Q: What does CHGNet 0.3.0 (machine-learned potential) give for Mg1 Mn1 O6 Sc2 (space group R-3, No. 148)?
A: The bulk modulus is 117 GPa.

Task: estimate the r²SCAN+D3(BJ) result for S2 Sb3 Sc1 Se4 (space group Pm, No. 6).
Answer: hole mass (harmonic mean over directions) 0.385 m_e